[Sb(C₆H₄O₂)(OH)₄]⁻(aq), octahedral, singlet, ligand bound by 2 phenolic O; ligand, in any protonation state: catecholate; ωB97M-V/SMD//B3LYP-D4 with no outer waters; Wiberg bond order from antimony to the ligand's phenolic O 0.49; lowest Sb–OH WBI 0.58; greatest Wiberg bond index from Sb to a hydroxido ligand 0.60